crystal  space group  case  method  remark  result
ordered WS0.5Te1.5  P-3m1  -  rVV10  -  bulk modulus 44 GPa
InGa2Al3P6  P3m1  neutral missing indium atom (VIn), 48-atom simulation cell  r2SCAN+rVV10  doubtful  net spin moment of the cell 1.017 μB